Computed values

| compound | system | functional | remark | interatomic distance between the newly bonded Si and F atoms in the product [angstrom] |
|---|---|---|---|---|
| H-terminated Si(110) (one H per surface Si atom) | etch step (*Si)(*SiH)2Si• + SF6(g) → (*Si)(*SiH)2SiF + SF5(g) (the dangling bond taking F from SF6), 1.25 nm² cell | r2SCAN+rVV10 | - | 1.62 |
| H/4H-SiC(0001) at a coverage of one H on every surface Si site | etch step (*C)3Si• + C2F6(g) → (*C)3SiF + CF3(CF2)(g) (the dangling bond taking F from C2F6), 0.98 nm² cell | r2SCAN+rVV10 | on the hexagonally stacked one of this polytype's two terraces | 1.61 |